Compound; Case; Functional; Remark; Bader charge on Zn at the site of attack [e]; Bader charge q(O) of the leaving atom [e]
InGaZnO4 in non-crystalline form; reaction Zn-O + NH3 → Zn-NH2 + H-O of one molecule with one Zn-O bond, at one 1.95 Å bond picked for a low transition state and for a low product, with the attacked Zn bonded to 4 O, and the leaving O to 2 Zn, 1 Ga and 1 In at angles of 90°, 104° and 157° to the bond, before the molecule comes; r2SCAN+rVV10; a learned potential made the glass; 1.30; -1.30